* Aurivillius-phase barium bismuth tantalate in I4/mmm, tetragonal: r2SCAN, without spin-orbit coupling, over all directions average electron effective mass 0.57 m₀
* triclinic Zr2MoO6 in P-1, triclinic: Boltzmann equation in r2SCAN+U (remark: without scattering by spins) lattice thermal conductivity anisotropy κ_max/κ_min at room temperature (r2SCAN+U, BTE) 1.76, smallest principal value of the lattice thermal conductivity tensor at room temperature from the Boltzmann transport equation with r²SCAN+U 13.13 W/m-K, r2SCAN+U direction-averaged lattice thermal conductivity κ_L at room temperature 17.7 W/m-K
* (110) tetragonal KAgSe surface in P4/nmm, tetragonal: r2SCAN+rVV10 surface energy 0.4 J m⁻²
* orthorhombic Al2HfO5 in Cmcm, orthorhombic: PBE0, of the electrons alone, at long wavelengths birefringence 0.068, refraction index 1.796
* (001) tetragonal MgHg2Cd2Te5 surface in I-4m2, tetragonal: r2SCAN+rVV10 (remark: may be polar) surface energy 1.1 J m⁻²
* cubic MgHg3S4 in P-43m, cubic: strained cells' levels (r2SCAN, without spin-orbit coupling) DP constant for holes 1.6 eV
* tetragonal Sc4NiBi2 in I4/mcm, tetragonal: DFT-r2SCAN volume per atom 24 Å^3/atom
* (100) tetragonal Ca2Pd2Bi surface in P4/mbm, tetragonal: DFT-r2SCAN surface energy 0.8 J m⁻²
* monoclinic Ba4Au2O7 in P21/c, monoclinic: r2SCAN's bands fitted to HSE06's (with spin-orbit coupling) HSE06 band gap of the underlying bands, including spin–orbit coupling 3.13 eV
* Hg3BeS4 in I-42m, bands: hse06, direction: fastest, kelvin: 300, field: 100, length: 50, screening: 0.05: ensemble Monte Carlo (on r2SCAN's valleys corrected by HSE06, with an input set by hand) (remark: with an input chosen by hand) average electron velocity over the first 50 nm at 100 kV/cm 3.31 10⁷ cm/s, longitudinal electron mobility (∥ E, Monte Carlo) 840 cm2/V·s
* A15 Mo3Ge: DFT-r2SCAN bulk modulus K 253 GPa
* tetragonal Sr2Ca2Bi2O in I4/mmm, tetragonal, gap: HSE06, wavelength: 248, thickness: 500: r2SCAN with independent particles and HSE06's gap variation of the optical absorption onset with polarisation 0.69 eV, optical absorption coefficient α at 248 nm 97.41 per μm, maximum theoretical power conversion efficiency (PCE) of a solar absorber layer 500 nm thick 27.7 %, ε_∞ (IPA) 8.16
* triclinic potassium dimolybdate in P-1, triclinic: r2SCAN+rVV10 shear modulus 18 GPa, elastic modulus 46 GPa
* orthorhombic Mg2Ga4Si5O18 in Cccm, orthorhombic: DFT-HSE06 calculated minimum direct band gap 6.08 eV
* orthorhombic CaZrO3 in Pnma: r2SCAN, of the electrons alone, at long wavelengths birefringence 0.020, refraction index 2.065 [experiment: refractive index 2.06 (orthorhombic perovskite, at 589 nm, greatest principal value)]
* WC-type osmium monoboride: DFT-r2SCAN shear modulus 233 GPa, elastic modulus 578 GPa